First-principles data

According to r2SCAN+rVV10, V_Se⁰ in ordered PbS0.75Se0.25 [Fmm2] (32-atom cell, from the pure elements) (remark: doubtful: it includes the strain energy of another functional's geometry) has a formation energy of 2.55 eV.
At the HSE06 level, the (100) surface of Zr3Cr2N5 [C2/m] (17.5 Å film) shows a computed band gap of 0.00 eV.
According to HISS, ZrNi2Si2 [I4/mmm] has a density of states within about 0.4 eV of the Fermi level of 0.360 states/eV per atom.
According to PBEsol, Ba4PtAg2 [C2/m] has a density of states within about 0.2 eV of the Fermi level of 0.595 states/eV per atom, a shear modulus (Hill average) of 11.74 GPa, a Young's modulus (Hill average) of 30.07 GPa, a Poisson's ratio (Hill average) of 0.281, a longitudinal speed of sound in a polycrystal of 2.513 km/s and a transverse speed of sound in a polycrystal of 1.388 km/s.
According to r2SCAN, the (11-20) surface of CoNiCu2 [P-6m2] (4.9 Å film) has a density of states within about 0.2 eV of the Fermi level of 0.669 states/eV per atom, a spin polarisation near the Fermi level of -50.62 % and a largest spin moment on one atom of 2.118 μB.
At the r2SCAN level, ordered Mo0.5W0.5Pt2 [C2/m] shows a density of states within about 0.4 eV of the Fermi level of 0.531 states/eV per atom and an energy of mixing from WPt2 and MoPt2 in the Immm structure of -1.708 meV/atom.
At the PBEsol level, Ge_As (site 4 of 4) in Ga3Al2PAs4 [P1] (1 in 12) shows a substitution energy of 1.26 eV.
According to SevenNet-l3i5 (machine-learned potential), a neutral Te vacancy (3-fold site) in TeAs2 [P-3m1] (63-atom cell, Te-rich) (remark: doubtful: it includes the strain energy of another functional's geometry) has a formation energy of 0.56 eV.
According to PBEsol, a (10-10) slab of Hf3Rh2NiGa3 [P-62m] (12.3 Å film) has a density of states within about 0.2 eV of the Fermi level of 0.636 states/eV per atom.
According to LAK, S substituting for N (site 2 of 2) in TaNbN [Cm] (11.1% S) has a density of states within about 0.4 eV of the Fermi level of 0.452 states/eV per atom.
According to vdW-DF-C09, a vanadium substitutional on Ti in Li2Ag2TiS4 [I-42m] (1 in 4) (remark: doubtful: it includes the strain energy of another functional's geometry) has a substitution energy of 2.05 eV.
According to PBEsol+SOC, the (100) surface of U2Pt2In [P4/mbm] (7.7 Å film) (remark: not the ground state) has a density of states within about 0.2 eV of the Fermi level of 2.395 states/eV per atom, a largest spin moment on one atom of 2.101 μB and a largest orbital moment on one atom, in size of 2.633 μB.